DFT results

r2SCAN on r2SCAN+rVV10 geometries predicts that a substrate-free ZrO₂ film 8 cation layers thick, cut parallel to the (112) plane of the tetragonal P42/nmc crystal (top and bottom surfaces each with 3 HCl added per 37 Å², Miller indices of the 3.6 × 3.6 × 5.2 Å cell) (remark: not checked against measurements; it may have no barrier to the lower form; only metastable) has a surface energy (mean of both faces, relative to the crystal and free HCl at 0 K) of -0.39 J/m², an energy relative to the bulk monoclinic (P21/c) phase and free HCl at 0 K of -33.5 meV per cation and an energy change from the bare film (per HCl taken up, negative if favorable) of -1.619 eV.
LDA on r2SCAN+rVV10 geometries gives a free-standing (111) film of 5 cation layers cut from monoclinic (P21/c) Hf0.5Zr0.5O2 (Hf and Zr in alternate planes, 1×2 cell, bare) (remark: not checked against measurements) a surface energy (mean of both faces) of 1.58 J/m², an energy relative to the bulk monoclinic (P21/c) phase of 482.7 meV per cation and a magnitude of the difference between its faces' vacuum levels of 0.01 eV.
PBEsol on r2SCAN+rVV10 geometries gives a free-standing HfO₂ slab (parent phase: monoclinic P21/c, orientation: (110), cation layers: 8) (biaxial strain ε = +1.5%, bare surfaces) (remark: not checked against measurements) a surface energy (mean of both faces, relative to the equally strained crystal) of 1.48 J/m², an energy relative to the bulk monoclinic (P21/c) phase without strain of 466.1 meV per cation, an energy of the equally strained crystal that it was cut from relative to the bulk monoclinic (P21/c) phase without strain of 15.1 meV per cation and a magnitude of the difference between its faces' vacuum levels of 0.00 eV.